* calcium gold germanide Ca₅Au₄Ge [No. 123], (1 1 0) face, 5.0 Å film: HISS theoretical VBM–CBM gap 0.00 eV